Calculated properties

Compound & Space group & Functional & Remark & Average electron effective mass [m₀] \\
\hline
triclinic SnGeSeS₃ & No. 1 & PBEsol & - & 0.29 \\
monoclinic Cd₃ZnMgO₅ & No. 8 & PBEsol & doubtful: the gap is so narrow that the bands may be inverted & 0.07 \\